Within DFT (r2SCAN), the (11-20) surface plane of InGa3P3As in R3m, rhombohedral (5.9 Å thick film) is found to have a computed smallest direct gap of 0.840 eV.
The (100) surface plane of HfCo2Al5 in I4/mmm, tetragonal (9.8 Å thick film) was studied in DFT (PBEsol), where its computed band gap equals 0.00 eV.
A two-dimensional structure of La2PbI2 in P-3m1, trigonal (1-layer slab) was studied in r²SCAN+D3(BJ), where its mean distance to the nearest neighbour equals 3.275 Å, its height between the outermost atoms equals 7.550 Å and its lattice constant a equals 4.652 Å.
The (110) surface plane of Ta3Pt4 in I4/mmm, tetragonal (9.5 Å thick film) was studied in r²SCAN+SOC, where its density of states within about 0.2 eV of the Fermi level equals 0.546 states/eV per atom.
Within BEEF-vdW, the (100) surface plane of PdAl3 in Pnma, orthorhombic (10.1 Å thick film) (remark: doubtful: the cells may differ in a second way, such as a distortion that only some of them made, so their differences needn't come from the stated change) is found to have a density of states within about 0.2 eV of the Fermi level of 0.335 states/eV per atom.
Within DFT (r2SCAN), the (110) surface plane of Sc5Co4Cu in P4/mmm, tetragonal (8.7 Å thick film) is found to have a work function of 3.86 eV.
Co4CuPt3Ni6 in P1, triclinic was studied in DFT (PBEsol), where its volume equals 11.6 Å³/atom.
Within DFT (LDA), the (10-11) surface plane of Ti7Cr6 in R-3m, rhombohedral (8.2 Å thick film) is found to have a density of states within about 0.2 eV of the Fermi level of 1.308 states/eV per atom.
Within DFT (r2SCAN), a silicon-for-carbon substitution (SiC) (site 3 of 3) in Ti8C4O3 in C2/m, monoclinic (1 out of 8) is found to have a density of states within about 0.4 eV of the Fermi level of 0.433 states/eV per atom.
NaCaClBr2 in Cmcm was studied in hybrid DFT (HSE06), where its computed widest gap near the Fermi level equals 5.431 eV and its computed gap between filled and empty levels equals 5.431 eV.
A niobium-for-vanadium substitution (Nb_V) (next to 6 Se) in Hf3V2Se9Te in P3m1, trigonal (1 out of 6) was studied in r²SCAN+D3(BJ), where its lattice constant a equals 3.671 Å, its lattice constant c equals 30.95 Å, its mean distance from the doped site to its 6 nearest neighbours equals 2.606 Å and its change in volume per atom equals 0.744 %.
An antimony-for-tantalum substitution (SbTa) in TaWN in P4/nmm, tetragonal (1 out of 8) was studied in hybrid DFT (HSE06), where its substitution energy equals 5.61 eV.